[DFT-HSE06] rhombohedral PtFeO2 in R-3m, No. 166, (11-20) surface, 5.6 Å film: magnetic moment per atom = 1.25 μB per atom
[DFT (LDA)] tetragonal YNi2GeP in I4mm, No. 107, neutral point defect P(i), 25-atom cell, from the pure elements (remark: doubtful: it includes the strain energy of another functional's geometry): E_f = 2.33 eV